r²SCAN predicts that orthorhombic La3YAs4 (Cmmm) (constrained to the La3YSb4 lattice) (remark: without LO-TO splitting) has a highest zone-center phonon frequency of 151 cm⁻¹. r²SCAN predicts that rhombohedral MgCd3SeTe3 (R3m) ([11-20]–[0001] shear strain: +1.2%) (remark: without LO-TO splitting) has a highest zone-center phonon frequency of 256 cm⁻¹. HSE06 predicts that tetragonal CdZn3Se4 (P-4m2) ((110) biaxial strain, ε = -0.75%) (remark: without LO-TO splitting) has a highest zone-center phonon frequency of 232 cm⁻¹. r²SCAN predicts that rhombohedral CrMo3Ru2 (R-3m) ((11-20) biaxial strain, ε = +1.2%) (remark: without LO-TO splitting) has a highest zone-center phonon frequency of 376 cm⁻¹. PBEsol predicts that Hf3NbN4 (I4/mmm) (remark: without LO-TO splitting) has a highest zone-center phonon frequency of 548 cm⁻¹. SevenNet-l3i5 (machine-learned potential) gives tetragonal Sc5Co4Ni (P4/mmm) (remark: without LO-TO splitting) a highest zone-center phonon frequency of 292 cm⁻¹. r2SCAN+D3(BJ) gives trigonal HfSeTe (P3m1) (under an applied pressure of 6 GPa) (remark: without LO-TO splitting) a highest zone-center phonon frequency of 236 cm⁻¹. r²SCAN gives monoclinic Cu2HgGeS2Te2 (C2) ((010) biaxial strain, ε = +1%) (remark: without LO-TO splitting) a highest zone-center phonon frequency of 327 cm⁻¹.